DFT results

We ran PBEsol on the cadmium lead sulfide CdPbS$_{2}$ [Pmmn] (on the lattice of MgPbS2) and found that its lowest zone-centre optic mode frequency (negative when imaginary) is 29.14 cm⁻¹.
When ordered AlAs$_{0.5}$Sb$_{0.5}$ [P$\bar{4}$m2] is calculated with PBEsol, the lattice constant a is 4.190 Å, the lattice constant c is 5.926 Å, the ρ$_{calc}$ is 4.001 g/cm³ and the average nearest-neighbor distance is 2.535 Å.
We ran PBE on Pd3AgCoIn [P3m1] and found that its V/N is 16.1 Å³ per atom.
We ran PBEsol on orthorhombic tridymite (SiO$_{2}$) [C222$_{1}$] (+1.5% biaxial strain in the (001) plane) and found that its lowest zone-centre optic mode frequency (negative when imaginary) is 39.91 cm⁻¹, its mean high-frequency relative permittivity is 2.181 and its static refractive index n(0) averaged over directions is 1.477. In experiments on unstrained SiO2 (phase not stated), the electronic permittivity is 2.3 (from n squared). In experiments on unstrained SiO2 (quartz), the refractive index is 1.544 (at 589 nm, single tabulated index).